1. cation-first Al$_{2}$In$_{2}$As$_{3}$Sb-on-AlGa$_{3}$Sb$_{4}$ heterojunction at a strain of +0%: HSE06 with PBE spin-orbit shift and PBE potential alignment (remark: positive if it keeps its carrier in the second material) valence band edge offset 0.374 eV, conduction band edge offset -0.534 eV
2. cation-first MgCd$_{3}$Se$_{4}$-on-GaIn$_{3}$As$_{4}$ heterojunction at a strain of +1%: our DFT code (r2SCAN) (remark: positive if it keeps its carrier in the second material) valence band edge offset 1.31 eV, conduction band edge offset 0.135 eV
3. cation-first GaSb-on-AlGa$_{2}$InSb$_{4}$ heterojunction at a strain of +0.9%: our DFT code (LDA) (remark: positive if it keeps its carrier in the second material) valence band edge offset -0.170 eV, conduction band edge offset -0.234 eV
4. ZnCdSe2 on GaIn3As4 at +0% strain, cation first: VASP (PBE) (remark: positive if it keeps its carrier in the second material) valence band edge offset 0.809 eV, conduction band edge offset 0.118 eV
5. cation-first MgZnCd$_{2}$Se$_{4}$-on-InAs heterojunction at a strain of +0.9%: VASP (LAK) (remark: positive if it keeps its carrier in the second material) valence band edge offset 1.24 eV, conduction band edge offset 0.164 eV
6. cation-first InP on +1% strained Ge: HSE06 with PBE spin-orbit shift and PBE potential alignment (remark: positive if it keeps its carrier in the second material) valence band edge offset 1.05 eV, conduction band edge offset -0.0841 eV
7. AlP grown cation layer first on SiGe$_{3}$ strained by −0.5%, with As–Zn pairs incorporated: our DFT code (PBE) (remark: positive if it keeps its carrier in the second material) valence band edge offset 0.849 eV, conduction band edge offset 0.325 eV
8. InAs on AlIn3As4 at +2% strain, cation first: VASP (PBE) (remark: positive if it keeps its carrier in the second material) valence band edge offset -0.110 eV, conduction band edge offset -0.306 eV
9. cation-first In$_{2}$PAs-on-GaInAs$_{2}$ heterojunction at a strain of +0%: our DFT code (PBE) (remark: positive if it keeps its carrier in the second material) valence band edge offset 0.145 eV, conduction band edge offset 0.157 eV
10. cation-first CdS-on-Ga$_{3}$InAs$_{4}$ heterojunction at a strain of +0.8%: VASP (LAK) (remark: positive if it keeps its carrier in the second material) valence band edge offset 1.66 eV, conduction band edge offset -0.543 eV
11. Ga4AsSb3 on GaIn3As4 at +0.6% strain, anion first: VASP (PBE) (remark: positive if it keeps its carrier in the second material) valence band edge offset -0.441 eV, conduction band edge offset 0.434 eV
12. GaInP2 on Ga4PAs3 at +0.9% strain, cation first: VASP (LAK) (remark: positive if it keeps its carrier in the second material) valence band edge offset 0.317 eV, conduction band edge offset 0.0103 eV
13. cation-first AlAs-on-GaAs heterojunction at a strain of −2.5%: HSE06 with PBE spin-orbit shift and PBE potential alignment (remark: positive if it keeps its carrier in the second material) valence band edge offset 0.548 eV, conduction band edge offset -0.198 eV
14. cation-first AlInAs$_{2}$-on-GaInAs$_{2}$ heterojunction at a strain of +0.5%: VASP (LAK) (remark: positive if it keeps its carrier in the second material) valence band edge offset 0.231 eV, conduction band edge offset 0.647 eV
15. MgCd3S3Te on GaIn3As4 at −1.5% strain, cation first: VASP (LAK) (remark: positive if it keeps its carrier in the second material) valence band edge offset 1.41 eV, conduction band edge offset -0.328 eV
16. cation-first GaInP$_{2}$-on-GaAs heterojunction at a strain of −1%: VASP (PBE) (remark: positive if it keeps its carrier in the second material) valence band edge offset 0.363 eV, conduction band edge offset 0.197 eV
17. MgZnSeTe on Ga3InP3Sb at +2.25% strain, cation first: our DFT code (PBE) (remark: positive if it keeps its carrier in the second material) valence band edge offset 0.842 eV, conduction band edge offset 0.151 eV
18. cation-first Ga$_{3}$InP$_{4}$-on-GaAs heterojunction at a strain of −0.25%: VASP (PBE) (remark: positive if it keeps its carrier in the second material) valence band edge offset 0.338 eV, conduction band edge offset 0.295 eV
19. Al3GaAsSb3 on In2PAs at +0.3% strain, cation first: our DFT code (LDA) (remark: positive if it keeps its carrier in the second material) valence band edge offset -0.289 eV, conduction band edge offset 0.533 eV
20. cation-first MgZnSeTe-on-Ga$_{3}$InPAs$_{3}$ heterojunction at a strain of +0%: our DFT code (PBE) (remark: positive if it keeps its carrier in the second material) valence band edge offset 0.766 eV, conduction band edge offset 0.0665 eV
21. cation-first GaIn$_{3}$P$_{4}$ on +1% strained Ge: VASP (LAK) (remark: positive if it keeps its carrier in the second material) valence band edge offset 1.09 eV, conduction band edge offset 0.188 eV
22. cation-first InAs-on-AlInSb$_{2}$ heterojunction at a strain of −1%: VASP (PBE) (remark: positive if it keeps its carrier in the second material) valence band edge offset 0.233 eV, conduction band edge offset -1.29 eV
23. cation-first Al$_{4}$AsSb$_{3}$-on-Ga$_{3}$InSb$_{4}$ heterojunction at a strain of +0%: HSE06 with PBE spin-orbit shift and PBE potential alignment (remark: positive if it keeps its carrier in the second material) valence band edge offset 0.407 eV, conduction band edge offset 0.306 eV
24. cation-first GaIn$_{3}$As$_{4}$-on-In$_{2}$PAs heterojunction at a strain of +0.5%: our DFT code (LDA) (remark: positive if it keeps its carrier in the second material) valence band edge offset -0.113 eV, conduction band edge offset -0.255 eV
25. cation-first CdS-on-Ga$_{3}$InAs$_{3}$Sb heterojunction at a strain of −1.5%: VASP (LAK) (remark: positive if it keeps its carrier in the second material) valence band edge offset 1.95 eV, conduction band edge offset -0.485 eV
26. AlP grown cation layer first on SiGe$_{3}$ strained by −0.5%, with Sb–Zn pairs incorporated: our DFT code (PBE) (remark: positive if it keeps its carrier in the second material) valence band edge offset 0.887 eV, conduction band edge offset 0.287 eV
27. AlGaPAs grown cation layer first on SiGe$_{3}$ strained by −1.2%, with As–Zn pairs incorporated: our DFT code (PBE) (remark: positive if it keeps its carrier in the second material) valence band edge offset 0.559 eV, conduction band edge offset 0.511 eV
28. cation-first Al$_{2}$Ga$_{2}$P$_{3}$As on +1.25% strained Si: our DFT code (r2SCAN) (remark: positive if it keeps its carrier in the second material) valence band edge offset 1.06 eV, conduction band edge offset -0.0368 eV
29. cation-first AlGa$_{3}$P$_{4}$-on-SiGe heterojunction at a strain of −2%: HSE06 with PBE spin-orbit shift and PBE potential alignment (remark: positive if it keeps its carrier in the second material) valence band edge offset 1.33 eV, conduction band edge offset 0.188 eV
30. cation-first Al$_{3}$InAs$_{4}$-on-Ge$_{7}$Sn heterojunction at a strain of +1%: VASP (PBE) (remark: positive if it keeps its carrier in the second material) valence band edge offset 1.17 eV, conduction band edge offset 0.704 eV
31. cation-first InP-on-GaInAs$_{2}$ heterojunction at a strain of +0%: our DFT code (PBE) (remark: positive if it keeps its carrier in the second material) valence band edge offset 0.411 eV, conduction band edge offset 0.429 eV
32. cation-first Al$_{4}$AsSb$_{3}$-on-GaIn$_{3}$As$_{4}$ heterojunction at a strain of +0.8%: HSE06 with PBE spin-orbit shift and PBE potential alignment (remark: positive if it keeps its carrier in the second material) valence band edge offset -0.0839 eV, conduction band edge offset 0.945 eV